crystal	space group	case	theory	remark	result
AlN	P63mc	Ge on Al's site at the threading screw (c-type) dislocation, Burgers vector [0001], line along [0001], lowest core structure found, one defect per 10.0 Å of line	r²SCAN	-	distance between germanium and its closest atom in the bulk, charge +1 1.87 Å; Lowdin charge of Ge, bulk defect in charge state +1 1.27 e
interstitial Ge in amorphous Si2N2O	-	charge 0, mean over cells' lowest sites	r²SCAN	this method missed its lab check; a learned potential made the glass; the guest binds to a flaw of the glass in some cells	nearest-neighbour distance from Ge 1.83 Å
AlSb	F-43m, cubic	Ge_Al substitutional defect at a 90° Shockley partial with Al core, Burgers vector 1/6⟨112⟩, line along ⟨110⟩, glide plane (111), core structure: glide set, with the double-period reconstruction, one defect per 17.5 Å of line	r²SCAN	-	distance between germanium and its closest atom in the bulk, charge +1 2.68 Å; Lowdin charge of Ge, bulk defect in charge state +1 -0.04 e